compound, case, theory, remark, result
Si-N bond-breaking reaction in wet etching of silicon nitride by aqueous H3PO4 plus H3O⁺ (cluster model Si(NH2)2F-NHSiH3), "3 extra explicit H2O, [preassociated etchant] = 1 M, associative mechanism", LC-ωPBE-D3(BJ)/SMD//B3LYP-D4, this method missed its lab check, "fourth transition-state free energy with respect to infinitely separated reactants (hydrogen transfer, 25 °C) -97.0 kJ mol⁻¹; G(INT4, adduct) − G(separated reactants) at 25 °C -132.1 kJ mol⁻¹; ΔG for forming the fifth intermediate, an adduct, from the separate reactants at 25 °C -145.0 kJ mol⁻¹; ΔG(TS6, Si–N cleavage) vs. separated reactants at 25 °C -94.5 kJ mol⁻¹; ΔG of the product complex vs. separated reactants (25 °C) -138.6 kJ mol⁻¹"
"Si nitride Si-N bond cleavage by HF2⁻ (Si(NH2)2F-NHSiH3 cluster, aqueous phase)", "associative attack at 1 molar etchant, with 6 more water molecules included explicitly", LC-ωPBE-D3(BJ)/SMD//B3LYP-D4, this method missed its lab check, G(TS4) − G(separated reactants) for Si-N cleavage at 25 °C 20.6 kJ mol⁻¹; ΔG of the product complex vs. separated reactants (25 °C) -60.3 kJ mol⁻¹